C DB with three Si nearest neighbours near the interface of SiO2/4H-SiC, polar faces, 0.8 Å into the 4H-SiC from interface 2, the C face, (000-1), of 4H-SiC against SiO2, total charge 0, reaction: C• + HF → C-F + H by r2SCAN + transition-state theory with a kT/h prefactor (remark: one path at one site in one model; not checked against measurements) → lg(kf/s⁻¹), ZPE-corrected, at 125 °C -16.0, lg(kf/s⁻¹), ZPE-corrected, at 400 °C -3.9, log10(k_reverse [s⁻¹]) at 125 °C, incl. ZPE 1.2, log10(k_reverse [s⁻¹]) at 400 °C, incl. ZPE 6.2
oxygen vacancy (V_O) close to the interface between amorphous HfO2 and amorphous InGaZnO4, 2.0 Å into the amorphous InGaZnO4 from interface 2, total charge +1, reaction: H in the O vacancy → the vacancy + H on a nearby anion by r2SCAN + transition-state theory with a kT/h prefactor (remark: one path at one site in one model; the reactants have a lower arrangement; not checked against measurements) → lg(kf/s⁻¹), ZPE-corrected, at 125 °C -0.9, lg(kf/s⁻¹), ZPE-corrected, at 400 °C 5.0